Simulation summary

formula, symmetry, case, functional, remark, solution energy referenced to the solute chemical potential at saturation [eV], ΔV [Å³ per solute atom]
La₂Zn₆Ge₃, P-62m, dilute solid solution of iridium, r2SCAN meta-GGA, it replaces Zn, 0.43, 2.2
rocksalt tin telluride, Fm-3m, dilute solid solution of antimony, r2SCAN+rVV10, it replaces Te, 0.12, -12.7